A neutral Nb monovacancy (v_Nb) in Nb2VCN2 (I4/mmm) (30 atoms per supercell, pure elements as reference) was studied in DFT (PBE), where its formation energy equals 1.2 eV.
A (001)-oriented slab of NiSi (~9 Å thick, outermost Ni replaced by Pt) was studied in DFT (PBEsol), where its density of states within about 0.2 eV of the Fermi level equals 0.322 states/eV per atom.